Computed values

Q: What does r2SCAN+rVV10 give for an unsupported (010) nanosheet comprising 6 cationic layers of m-Hf0.5Zr0.5O2 (P21/c) (alternate-plane Hf/Zr ordering, 2 O_ads (peroxo) per 27 Å² on each side) (remark: not checked against measurements)?
A: The effective coordination number (ECoN) of cation layer 1, counted from the surface (average of the two surfaces) is 7.95, the effective coordination number (ECoN) of cation layer 2, counted from the surface (average of the two surfaces) is 6.8 and the effective coordination number (ECoN) of cation layer 3, counted from the surface (average of the two surfaces) is 6.7.

Task: estimate the r2SCAN+rVV10 result for a free-standing (011) film of 8 cation layers cut from monoclinic (P21/c) ZrO2 (with 4 H2O taken up on each face per 38 Å² cell) (remark: not checked against measurements).
Answer: effective coordination number (ECoN) of cation layer 1, counted from the surface (average of the two surfaces) 6.6, effective coordination number (ECoN) of cation layer 2, counted from the surface (average of the two surfaces) 6.7, effective coordination number (ECoN) of cation layer 3, counted from the surface (average of the two surfaces) 6.7 and effective coordination number (ECoN) of cation layer 4, counted from the surface (average of the two surfaces) 6.7